Calculated properties

With r²SCAN+U, we obtain for SrSnVF6 (space group P-31c) a magnetic moment of 0.33 μB per atom. With r²SCAN, we obtain for La5Os2O12 (space group C2/m) a magnetic moment of 0.00 μB per atom. With r²SCAN, we obtain for tetragonal Ni2GdGeSi (space group I4mm, #107) a magnetic moment of 0.00 μB per atom. With r²SCAN+rVV10, we obtain for cubic AmKFr2Cl6 (space group Fm-3m, #225) a magnetic moment of 0.60 μB per atom. Calculations on rhombohedral RuCs2Te3O12 (space group R-3m, #166) with r²SCAN yield a magnetic moment of 0.00 μB per atom. With r²SCAN, we obtain for hexagonal MnV3Nb2 (space group P63/mmc, #194) a magnetic moment of 0.00 μB per atom. Calculations on NiIr2S4 (space group Fd-3m) with r²SCAN yield a magnetic moment of 0.00 μB per atom. With r²SCAN+rVV10, we obtain for triclinic C20H14CuO10 (space group P-1, #2) a magnetic moment of 0.02 μB per atom. Calculations on Hf6FeP2 (space group P-62m) with r²SCAN yield a magnetic moment of 0.00 μB per atom. Calculations on Sc5Pb3 (space group P63/mcm) with r²SCAN yield a magnetic moment of 0.06 μB per atom. Calculations on cubic IrFeNb6 (space group Pm-3, #200) with r²SCAN yield a magnetic moment of 0.00 μB per atom. With r²SCAN+U, we obtain for trigonal VCrNaF6 (space group P-31c, #163) a magnetic moment of 0.67 μB per atom. With r²SCAN+U, we obtain for orthorhombic Ti2Ba2O5 (space group Imma, #74) a magnetic moment of 0.22 μB per atom. Calculations on Ba2CrSbO6 (space group Fm-3m) with r²SCAN+U yield a magnetic moment of 0.00 μB per atom. With r²SCAN+U, we obtain for triclinic CuAgNaF5 (space group P-1, #2) a magnetic moment of 0.00 μB per atom. With r²SCAN, we obtain for tetragonal RuFe3Hf4 (space group P4/mmm, #123) a magnetic moment of 0.00 μB per atom.